{"compound": "gas-phase oxidative addition of PH3 to the cyclooctadiene complex Pt(CH3)2(cod), yielding PtH(CH3)2(PH2)(cod)", "system": "cod: 1,5-cyclooctadiene", "method": "ωB97X-D3(BJ)", "remark": "a species has a lower, rearranged form; the path may end in a higher isomer of the product", "reaction entropy at 298 K and 1 bar [J/(mol K)]": -164.8, "zero-point contribution to the reaction enthalpy [kJ/mol]": 15.6}